HSE gives Cu2MgSiTeSe3 (space group Pmn21) a calculated least direct gap of 1.80 eV and a calculated band gap with spin-orbit coupling of 1.73 eV.